compound; symmetry; system; functional; density of states within about 0.4 eV of the Fermi energy [states/eV per atom]
SrZn11; I4_1/amd; Cd_Zn defect (site 1 of 3), 1 out of 22; N12; 0.203
ZrMoS2Te2; Cm; Ta substituting for Zr, 16.7% Ta; rev-vdW-DF2; 0.631